When the (0001) surface of VAlO3 (R-3) (4.5 Å film) is calculated with DFT-PBE, the density of states within about 0.2 eV of the Fermi energy is 0.898 states/eV per atom, the spin polarization around the Fermi energy is 100 % and the maximum spin magnetic moment on a single atom is 1.943 μ_B.
When the SrPtIn2(001) surface (Cmcm) (11.8-Å-thick slab) is calculated with WC (remark: doubtful), the density of states within about 0.2 eV of the Fermi energy is 0.520 states/eV per atom.
When the (100) surface of Ga2BAsSb2 (Imm2) (5.9 Å film) is calculated with DFT (LDA), the density of states within about 0.2 eV of the Fermi energy is 0.227 states/eV per atom.
When the Ti3MoN2(100) surface (Imm2) (4.1-Å-thick slab) is calculated with DFT (LDA), the density of states within about 0.2 eV of the Fermi energy is 0.808 states/eV per atom.
We ran optB88-vdW on molybdenum phosphide (MoP) (P-6m2) and found that its density of states within about 0.2 eV of the Fermi energy is 0.398 states/eV per atom and its ⟨v_F⟩ is 6.058 10⁵ m/s.
We ran DFT-PBE on the InAg3(100) surface (I4/mmm) (8.4-Å-thick slab) (remark: doubtful: the k-mesh, or the interpolation on it, may be too coarse) and found that its density of states within about 0.2 eV of the Fermi energy is 0.369 states/eV per atom.
When the Nb4CN2(100) surface (I4/mmm) (4.4-Å-thick slab) is calculated with DFT-r2SCAN, the density of states within about 0.2 eV of the Fermi energy is 0.589 states/eV per atom.
When the ordered Ba0.75Sr0.25(110) surface (Fm-3m) (3.4-Å-thick slab) is calculated with DFT-PBEsol (remark: doubtful), the density of states within about 0.2 eV of the Fermi energy is 2.113 states/eV per atom.
When the (100) surface of CaPd2As2 (I4/mmm) (8.6 Å film) is calculated with DFT-PBEsol (remark: doubtful), the density of states within about 0.2 eV of the Fermi energy is 0.451 states/eV per atom.
We ran DFT-PBEsol on the ordered FeSe0.5Te0.5(11-20) surface (P-6m2) (7.8-Å-thick slab) and found that its density of states within about 0.2 eV of the Fermi energy is 1.135 states/eV per atom, its spin polarization around the Fermi energy is -31.72 % and its maximum spin magnetic moment on a single atom is 1.580 μ_B.
We ran DFT-r2SCAN on the (110) surface of bcc Fe (Im-3m) (17.7 Å film) and found that its density of states within about 0.2 eV of the Fermi energy is 0.858 states/eV per atom, its spin polarization around the Fermi energy is -69.12 % and its maximum spin magnetic moment on a single atom is 2.949 μ_B.
We ran r²SCAN+SOC on the (001) surface of InTe (Fm-3m) (15.7 Å film) and found that its density of states within about 0.2 eV of the Fermi energy is 0.430 states/eV per atom.
We ran DFT-PBEsol on the (001) surface of RuO2 (P42/mnm) (9.4 Å film) and found that its density of states within about 0.2 eV of the Fermi energy is 0.460 states/eV per atom.
When TiNbRu2 (P4/mmm) is calculated with DFT-PBE, the density of states within about 0.2 eV of the Fermi energy is 0.800 states/eV per atom and the ⟨v_F⟩ is 3.305 10⁵ m/s.
When the MoCoSi(001) surface (Pnma) (10.4-Å-thick slab) is calculated with DFT-PBEsol, the density of states within about 0.2 eV of the Fermi energy is 0.927 states/eV per atom.
When vanadium diantimonide (VSb2) (I4/mcm) is calculated with DFT-PBEsol, the density of states within about 0.2 eV of the Fermi energy is 0.837 states/eV per atom.